Simulation summary

* N2ScTi2 [No. 166], (01-15)-oriented surface: DFT (r2SCAN) workfunction 3.5 eV